We ran SevenNet-0+D3(BJ) (machine-learned potential) on Mg2Hg8SeS7Te2 (C2) and found that its frequency of the highest optical mode at Γ in the computed cell is 323.8 cm⁻¹ and its ΔE_mix vs. I-4m2 MgHg4S4Te and I-4m2 MgHg4Se4Te is -5.813 meV atom⁻¹.

When YScPt (10-10) (P-62m) (18.3 Å thin film) is calculated with r2SCAN meta-GGA, the density of states within about 0.2 eV of the Fermi energy is 1.036 states/eV per atom.

When a neutral hydrogen vacancy defect (Vac_H) in KCuH2 (I-42d) (32-atom host supercell, chemical potentials taken from the elemental phases) is calculated with TM (remark: doubtful: it includes the strain energy of another functional's geometry), the formation enthalpy is 1.46 eV.

When MoBr2Cl2 (C2/m) is calculated with vdW-DF, the net magnetization is 0.19 μB/atom.

We ran HSE06 hybrid DFT on V substituting for Zn in ZnMoO4 (P2/c) (1 in 4) and found that its theoretical largest E_g near the Fermi energy is 2.323 eV, its theoretical HOMO-LUMO gap is 0.659 eV, its total spin moment per cell is 3 μB and its highest spin moment of any atom is 2.021 μB. When undoped ZnMoO4 (wolframite, P2/c) is measured, the band gap is 3.22 eV.

When YAg2Al2 (P4/nmm) is calculated with PET-OMAD-S (machine-learned potential), the lowest optical phonon frequency at Γ (imaginary shown as negative) is 66.38 cm⁻¹.

When selenium-site antimony (Sb_Se) (site 5 of 5) in ordered GaTe0.375Se0.625 (P3m1) (doped with 6.67% antimony) is calculated with HSE06 hybrid DFT (remark: doubtful), the total spin moment per cell is 0.500 μB and the highest spin moment of any atom is 0.136 μB.

We ran optB88-vdW on a neutral yttrium vacancy defect (Vac_Y) in Y2AgAl8 (P4/mmm) (33-atom host supercell, chemical potentials taken from the elemental phases) (remark: doubtful: it includes the strain energy of another functional's geometry) and found that its formation enthalpy is 1.86 eV.